monoclinic Sn<sub>4</sub>S<sub>5</sub>SeTe<sub>2</sub> (No. 6), oxygen on the sulfur site (site 3 of 5), site fraction 1/10 | r²SCAN+D3(BJ) | lattice constant a 6.476 Å | lattice constant b 3.741 Å | lattice constant c 12.46 Å | mean distance from the doped site to its 3 nearest neighbours 2.203 Å | change in volume per atom -1.941 %
KBH4 (P42/nmc), (100) surface, 4.6 Å film | HSE06 | electron affinity 1.0 eV